A (100) slab of GaAl$_4$PSb$_4$ (Imm2, No. 44) (thickness t = 6.4 Å) was studied in GGA-PBEsol, where its ionization energy equals 5.05 eV.

N replacing C (NC) (site 1 of 3) in Zr$_6$C$_5$O (C2/m, No. 12) (1/20 substitution) was studied in PET-OMAD-S (machine-learned potential), where its energy of substitution equals -2.14 eV.

Ti$_2$Ta$_2$AlC$_3$ (P3m1, No. 156) was studied in HSE, where its single-crystal elastic constant C33 equals 388.9 GPa, its single-crystal elastic constant C44 equals 176.5 GPa and its Poisson's ratio ν$_H$ in the Hill approximation equals 0.194.

Within r2SCAN+SOC, a neutral S vacancy (VS) (next to 2 Mo and 1 Zr) in Zr$_2$WMoS$_8$ (Pmm2, No. 25) (24 atoms per supercell, pure elements as reference) (remark: doubtful: it includes the strain energy of another functional's geometry) is found to have an E$_f$ of 2.18 eV.

The (001) surface of Mn2Ge (I4/mmm) (12.3 Å film) was studied in v2-sregTM, where its net spin moment equals 1.05 μ_B/atom.

Within r²SCAN, Ti substituting for In in wurtzite InP (P63mc) (1 in 24) is found to have a total magnetic moment per cell of 1 μ_B and a largest on-site spin moment of 0.778 μ_B.

As substituting for S (next to 3 Cu and 1 Ge) in Cu2GeS3 (Imm2) (1 in 15) was studied in r2SCAN+D3(BJ)-ATM (remark: doubtful: it includes the strain energy of another functional's geometry), where its energy of substitution equals 1.48 eV.

A neutral Pt vacancy (VPt) (next to 1 Pt and 4 Sb) in BaPt$_2$Sb$_2$ (C2/m, No. 12) (40 atoms per supercell, pure elements as reference) was studied in BLYP (remark: doubtful: it includes the strain energy of another functional's geometry), where its E$_f$ equals 0.26 eV.

Within GGA-PBEsol, a (100) slab of RhCu$_3$ (I4/mmm, No. 139) (thickness t = 7.3 Å) is found to have a theoretical energy band gap of 0.00 eV.

A neutral Ge interstitial in Fr2GeP2 (Ibam) (30-atom cell) was studied in CAM-B3LYP, where its theoretical largest E$_g$ near the Fermi energy equals 3.734 eV and its theoretical electronic gap between occupied and empty levels equals 3.734 eV.

Within LDA, a (10-10) film of GaF3 (about 7 Å thick, with Cl for the outermost F) is found to have an ionization energy of 8.60 eV.

A neutral In-on-Zr antisite defect (InZr) in ZrIn$_6$ (Fm-3m, No. 225) (28-site supercell, μ_In at the In-rich limit) was studied in r²SCAN, where its E$_f$ equals 1.08 eV.